DFT results

Formula	Symmetry	Case	Functional	Fractional contribution of the wave-like channel to κph at T = 300 K from the BTE using a machine-learning potential (MLP) [%]	Fraction of the scattering of heat-carrying phonons arising from four-phonon (4ph) processes at 300 K in a Boltzmann transport calculation with a machine learning interatomic potential (MLIP) [%]	κ-weighted median phonon MFP (MLIP, BTE, 300 K) [nm]
K₂Tl₂Al₃F₁₃	No. 11	temperature: 300	Boltzmann equation in PET-MAD, on a structure that the potential relaxed and DFT didn't	49	12	1.5